Simulation summary

At the r2SCAN level, a Ga atom (bonded to 4 O; 3.78 Å from the defect) at interstitial H (charge -1; as H on metal; nearest metals Zn at 1.6 Å, In at 1.8 Å, In at 3.4 Å, In at 3.4 Å and Zn at 3.4 Å) in a-InGaZnO₄ obtained at a quenching rate of 3 K ps⁻¹ (remark: such values missed their lab check; a learned potential made the glass; usually not the lowest form at this charge; includes a lasting rearrangement of the glass) shows a quadrupole coupling C_Q of ⁷¹Ga of 8.4 MHz and a field-gradient asymmetry η of 0.50.

At the r2SCAN+rVV10 level, the band of the rock of CH3 bonded to Si (mixed with the bend of OH bonded to Si; antisymmetric Si-C stretch of CH3 bonded to Si; the highest in wavenumber of 3 such; 11 modes per cell) on trimethylsilylated amorphous SiO₂ (2.1 OSiMe3 nm⁻², 2.1 OH nm⁻²) (lateral cell size 1.5 nm²) (remark: such values missed their lab check in r2SCAN+rVV10; one small patch, and a learned potential made the glass) shows a harmonic wavenumber (intensity-weighted mean) of 867 cm-1 and a harmonic wavenumber with D in place of H of 747 cm-1.

According to r2SCAN+rVV10, the reaction OH* + aniline → NHPh* + H2O on a-HfO₂ (6.7 OH/nm²) (lateral cell area: 1.19 nm²) (remark: not checked against measurements; one patch of a glass that a learned potential made) has a reaction energy (from the separated reactants to the adsorbed products) of -0.35 eV, a reaction energy (from the separated reactants to the separated products) of 0.28 eV and a desorption energy of the gaseous product of 0.63 eV.